First-principles data

At the PBE0 level, AsCl5 (arsenic pentachloride) (space group P6_3/mmc, hexagonal) shows a calculated direct gap Eg,dir of 3.474 eV.

According to DFT (LDA), ordered Si0.125Ge0.875 (space group P-4m2, tetragonal) (at 1.5 GPa) has a calculated direct gap Eg,dir of 0.325 eV.